First-principles data

We ran HSE on Cu on Nb's site in ferroelectric LiNbO3 (space group R3c) and found that its nearest-neighbour Cu–O distance, charge state +3 is 1.80 angstrom, its off-centre displacement of the Cu atom at charge +3 is 0.82 angstrom, its nearest-neighbour Cu–O distance, charge state +1 is 1.87 angstrom, its off-centre displacement of the Cu atom at charge +1 is 0.55 angstrom, its nearest-neighbour Cu–O distance, charge state -2 is 1.95 angstrom and its off-centre displacement of the Cu atom at charge -2 is 0.08 angstrom.